Calculated properties

compound	symmetry	system	method	remark	result
fluorinated monoclinic HfO$_2$(001) surface with 7.6 bridging F atoms per nm²	-	C atom (bonded to H and 2 C) of intact adsorbed hexafluoroacetylacetone (enol), adsorption density 0.95 nm⁻²	r2SCAN+rVV10	one of several forms of this termination; the surface is metastable, as it has a lower form; at best metastable, as a reacted form is lower	C–H bond length 1.08 angstrom; smallest bond length d(C–C) 1.34 angstrom; max. C-C bond distance 1.49 angstrom; z − z(top heavy atom of the adsorbate-free surface) 1.9 angstrom
α-cristobalite SiO2(101) with 4.9 single silanols per nm²	-	band of the Si-O stretch of OH bonded to La and Si (one mode per cell) at the reacting site after the step La-O-H* + Hf(NMe2)4 → La-O-Hf(NMe2)3* + HNMe2 (earlier: LaCp3 binds at O-H and loses Cp as CpH, then H2O replaces the grafted group's Cp with OH, releasing CpH (twice)), 1.6 nm² cell	PBEsol	such values missed their lab check in r2SCAN+rVV10; another conformer than in r2SCAN+rVV10; other bonds also changed, which the equation doesn't show; the product may have lower forms	ω$_{harm}$ 861 cm⁻¹
Al	Fm-3m	randomly placed Rh atoms on Al sites, 2.9 per 100 lattice sites, atoms at rest, averaged over directions	r2SCAN + Kubo-Greenwood on PBEsol geometries	-	residual electrical resistivity 9.9 micro-ohm cm; ratio of residual resistivity ρ$_0$ to defect content 3.4 μΩ cm per % of sites
intermediate complex in the ligand exchange Ga(C$_2$H$_5$)$_3$ + In(CH$_3$)$_3$ → Ga(C$_2$H$_5$)$_2$(CH$_3$) + In(C$_2$H$_5$)(CH$_3$)$_2$ in the gas phase	-	multiplicity 1, old and new bonds coexisting, off-pathway	r2SCAN-D4//ωB97X-D3(BJ)	not checked against measurements	ΔH(298 K) relative to separated reactants -36.9 kJ/mol